{"compound": "cubic boron nitride", "system": "Mg incorporated on the B sublattice, net spin 2 μB at charge +1 and 1 μB at charge 0", "method": "HISS", "remark": "such values missed their lab check", "vertical emission energy if radiative (electron capture at charge +1) [eV]": 5.88, "vertical photoionization energy (hole release from charge +1) [eV]": 0.77}
{"compound": "the reaction RhCl(CO)2* → Rh(CO)2* + Cl* on Si-terminated MnP-type RhSi(011) (axes b < a < c) precovered with 7.6 I per nm²", "system": "1.58 nm² cell", "method": "harmonic transition-state theory on r²SCAN+rVV10//rev-vdW-DF2", "remark": "the same calculation in rev-vdW-DF2 missed its lab check on clean surfaces' barriers; the saddle is mainly another motion than the bond's breaking; may be too fast, as any rise to the separated fragments isn't counted", "log10 of the forward rate constant in s⁻¹ (200 °C)": -1.4, "log10 of the forward rate constant in s⁻¹ (300 °C)": 0.9, "log10 of the forward rate constant in s⁻¹ (400 °C)": 2.5}
{"compound": "bare Pt(111)", "system": "ordered monolayer of the carboxylic acid C7HF5O2 (R-COOH → RCOO* + ½ H2, R = pentafluorophenyl)", "method": "r²SCAN+rVV10 on rev-vdW-DF2 geometries", "remark": "this kind of calculation missed its lab check", "packing density with the lowest energy per molecule (out of 3, 3.75 and 4.28) [molecules/nm²]": 4.28}
{"compound": "clean InP(110) slab", "system": "etch step (*Br)(*P)InBr2 → the surface without it + InBr3(g) (InBr3 leaving; once the site has reacted with 3 Br2), 1.47 nm² cell", "method": "ωB97M-V//r²SCAN+rVV10", "remark": "not checked against measurements; it's only for a move to another site; the saddle may be that of another motion", "activation barrier [eV]": 0.55, "reverse barrier (from an intermediate) [eV]": 1.31, "overall barrier (largest rise from any state to a later one, desorption included) [eV]": 2.31}